Calculated properties

Q: What does PBEsol on HSE06 geometries give for S_O in alpha-Al2O3 in R-3c, rhombohedral (charge +1, spin 1/2, about C2 symmetry, nucleus: Al with 6 O at 1.84 to 2.06 Å, 4.74 Å from the atom with the most spin, mean of 2 alike) (remark: this charge is never the stable one; the isotropic part lacks core polarization)?
A: The isotropic ²⁷Al HFCC is 4.00 MHz and the axial part b of the aluminum-27 hyperfine interaction (A∥ = A_iso + 2b) is 1.19 MHz.

Q: What does DFT-HSE06 give for Na_Al in aluminum nitride (AlN) (charge +2, spin 1, about C3v symmetry, nucleus: Al with 4 N at 1.89 Å, 6.08 Å from the atom with the most spin) (remark: the ground state is unsure; may be spin-contaminated; the isotropic part lacks core polarization)?
A: The isotropic ²⁷Al HFCC is -4.90 MHz and the axial part b of the aluminum-27 hyperfine interaction (A∥ = A_iso + 2b) is -0.13 MHz.